Within HSE06, YHfIr2 [P4/mmm] is found to have a computed electronic band gap of 0.00 eV. Sn2Mn [P4/mmm] was studied in r2SCAN (remark: not the ground state), where its ΔE_f equals 0.11 eV/atom. Measurements on Sn2Mn (tetragonal, I4/mcm) find a formation enthalpy of -27.4 kJ/mol (298 K). Within r²SCAN+D3(BJ), ZnAgPO4 [I-4] (+1.6% (001) biaxial strain, out-of-plane dimension fixed) is found to have an ε(0) of 6.8. Within SevenNet-l3i5 (machine-learned potential), ZnAgAsO4 [I-4] is found to have a ΔE_f of -1.07 eV/atom. NaLaTi2O6 [C2/m] was studied in SCAN, where its conduction-band effective mass equals 1.60 m_e. PtGe2 [Pnnm] was studied in r2SCAN, where its D(E) averaged from about 0.2 eV below to about 0.2 eV above E_F equals 0.349 states/eV per atom, its orientationally averaged unscreened plasma frequency equals 4.323 eV and its direction-averaged ρλ equals 17.18 10⁻¹⁶ Ω m². Within PBEsol, W3S8O [Cmmm] is found to have a V/N of 26.0 A^3/atom. HfTi2ZrN4 [P3m1] was studied in r2SCAN, where its V/N equals 10.7 A^3/atom.